{"formula": "a-As–Te–Se (17 at.% As, 28 at.% Te and 55 at.% Se)", "xc": "r2SCAN meta-GGA", "static dielectric constant": 15.220}
{"formula": "Fm-3m PbSe(111)/R-3m NaHoS2(0001) heterojunction", "xc": "r2SCAN+rVV10 with HSE06 band edges", "remark": "4f levels left out; this method missed its lab check", "conduction offset (film less substrate) [eV]": -1.52}
{"formula": "BiSr4AsO", "sg": "I4mm", "xc": "r2SCAN+rVV10 and r2SCAN", "hole polaron mass [m_e]": 0.65}
{"formula": "ordered FeGa0.5Al0.5", "sg": "P4/mmm", "xc": "r2SCAN meta-GGA", "volume [Å³/atom]": 13}
{"formula": "AlFe4Ti5", "sg": "P4/mmm", "xc": "r2SCAN+SOC", "magnetic anisotropy constant [MJ/m³]": 0.15, "magnetic anisotropy energy [meV per magnetic atom]": 0.033}
{"formula": "Cs2HgPb", "sg": "Cmcm", "xc": "r2SCAN meta-GGA", "field gradient Vzz (Hg) [×10²¹ V/m²]": -54.8, "field gradient's asymmetry (Hg)": 0.43}
{"formula": "Zn2RhSc8", "sg": "C2/m", "xc": "r2SCAN meta-GGA", "Curie temperature [K]": 57}
{"formula": "NpO2(IO3)", "sg": "Pna21", "xc": "r2SCAN shifted to the HSE06 gap", "onset of direct absorption at 10 per μm [eV]": 6.18}
{"formula": "SrPt5Ge2", "sg": "Immm", "xc": "r2SCAN meta-GGA", "field gradient's asymmetry (Ge)": 0.18}
{"formula": "Ba3Sc2TeO9", "sg": "P63mc", "xc": "r2SCAN meta-GGA", "hole Frohlich coupling": 4.62, "hole polaron binding [meV]": 263, "hole polaron mass [m_e]": 7.9}
{"formula": "DyRbO2", "sg": "R-3m", "case": "interstitial Rb, in the growth that favours it most", "xc": "r2SCAN with HSE06 band edges", "remark": "further charges may be stable", "formation energy with Fermi level in mid gap [eV]": 3.54}
{"formula": "Cu5Pt2Pd5", "sg": "C2/m", "xc": "r2SCAN meta-GGA", "field gradient Vzz (Pt) [×10²¹ V/m²]": 1.57, "field gradient's asymmetry (Pt)": 0.65}
{"formula": "AuPd2Mn2", "sg": "C2/m", "case": "gold-197 Mössbauer spectra", "xc": "r2SCAN meta-GGA", "quadrupole splitting (Au) [mm/s]": -1.50, "field gradient Vzz (Au) [×10²¹ V/m²]": -12.4, "field gradient's asymmetry (Au)": 0.96}
{"formula": "Mn2Ni3Li5O10", "sg": "P-1", "xc": "r2SCAN+U shifted to the HSE06 gap", "refractive index at 589 nm": 1.81}
{"formula": "Ga2Cr3NbC2", "sg": "P3m1", "xc": "r2SCAN+SOC", "orbital moments (spins along c, Nb) [μB]": -0.007, "orbital moments (spins along a, Nb) [μB]": -0.011}
{"formula": "ZnY2Ca", "sg": "P4mm", "xc": "r2SCAN meta-GGA", "mean Bader charge (Y) [e]": 0.25}
{"formula": "ZnAgPO4", "sg": "P21", "case": "Mn substituting for Zn, site 2a at 0.06 0.69 0.67, in equilibrium with the phases into which the crystal would decompose", "xc": "r2SCAN with HSE06 band edges", "remark": "further charges may be stable", "formation energy with Fermi level in mid gap [eV]": 0.78}
{"formula": "MnRh6Ga5", "sg": "Cmmm", "xc": "r2SCAN+SOC", "orbital moments (spins along c, Mn) [μB]": 0.019, "orbital moments (spins along b, Mn) [μB]": 0.018}
{"formula": "Au6La2Sr", "sg": "P6/mmm", "xc": "r2SCAN meta-GGA", "field gradient Vzz (La) [×10²¹ V/m²]": 1.06}
{"formula": "SrAg2TlF8", "sg": "P2/m", "xc": "r2SCAN meta-GGA", "spin wave stiffness [meV Å²]": 110, "exchange stiffness [pJ/m]": 0.25}
{"formula": "amorphous Al0.7La0.3O1.5 on InGaAs2", "xc": "r2SCAN meta-GGA", "remark": "a learned potential made the glass; this method failed its lab check", "insulator density [g/cm³]": 4.082, "insulator's optical permittivity": 3.084}
{"formula": "Ba3NS", "sg": "C2/c", "xc": "r2SCAN+rVV10", "net magnetic moment [μB/atom]": 0.0}
{"formula": "GaAsSeS3", "sg": "P1", "xc": "r2SCAN+rVV10", "rms displacement at 298 K (Se, a) [Å]": 0.102, "rms displacement at 298 K (Se, b) [Å]": 0.127, "rms displacement at 298 K (Se, c) [Å]": 0.140, "rms displacement at 298 K (S, a) [Å]": 0.118, "rms displacement at 298 K (S, b) [Å]": 0.115, "rms displacement at 298 K (S, c) [Å]": 0.116}
{"formula": "Fe2Pd5Au2", "sg": "C2/m", "xc": "r2SCAN meta-GGA", "field gradient Vzz (Au) [×10²¹ V/m²]": 8.07, "field gradient's asymmetry (Au)": 0.15, "quadrupole coupling size (Au) [MHz]": 107, "highest NQR line (Au) [MHz]": 53.6}
{"formula": "Rb2MgHg3F12", "sg": "R-3m", "xc": "r2SCAN meta-GGA", "Curie temperature [K]": 138, "spin wave stiffness [meV Å²]": 481, "exchange stiffness [pJ/m]": 1.1}
{"formula": "Bi2CaSe4", "sg": "R-3m", "case": "hole-type charge carriers", "xc": "r2SCAN+SOC", "remark": "The undoped crystal's own electrons and holes change the coefficient by 10 μV/K or more up to 10¹⁸ per cm³ at 600 K and up to 10¹⁹ at 900 K, and the second set's often at heavier doping and lower temperature too. Those values, of which some even have their sign reversed, hang on the gap, and on giving electrons and holes the same relaxation time. r2SCAN usually makes a gap too narrow. HSE06 gives these bands a gap of 0.58 eV", "Seebeck coefficient at 900 K (doping 1e+18 per cm³) [μV/K]": -75, "Seebeck coefficient at 900 K (doping 1e+21 per cm³) [μV/K]": 94}
{"formula": "pyrochlore Sc2Si2O7", "sg": "Fd-3m", "case": "neutral Si-site vacancy, Si-rich", "xc": "r2SCAN meta-GGA", "unrelaxed formation energy [eV]": 16.82}
{"formula": "SnBiAgS3", "sg": "P21/m", "xc": "HSE06+SOC", "undoped Seebeck coefficient (600 K) [μV/K]": -18}
{"formula": "Y4BaSi5O17", "sg": "P21/m", "case": "La substituting for Ba, in the growth that favours it most", "xc": "r2SCAN with HSE06 band edges", "remark": "further charges may be stable", "formation energy with Fermi level at valence band top (charge +1) [eV]": -3.68, "formation energy with Fermi level at valence band top (charge 0) [eV]": 2.01}
{"formula": "Ga6Mn2Sc3", "sg": "Pnma", "xc": "r2SCAN+SOC", "magnetic anisotropy constant [MJ/m³]": 0.059, "magnetic anisotropy energy [meV per magnetic atom]": 0.034}
{"formula": "YScO3", "sg": "Pnma", "case": "neutral Sc vacancy, Sc-rich", "xc": "r2SCAN meta-GGA", "remark": "ends as Y on Sc's site beside a vacancy of Y", "formation energy [eV]": 13.2}
{"formula": "InAu6Ca", "sg": "Pm-3", "xc": "r2SCAN meta-GGA", "field gradient Vzz (Au) [×10²¹ V/m²]": -26.8, "field gradient's asymmetry (Au)": 0.44, "quadrupole coupling size (Au) [MHz]": 355, "highest NQR line (Au) [MHz]": 183}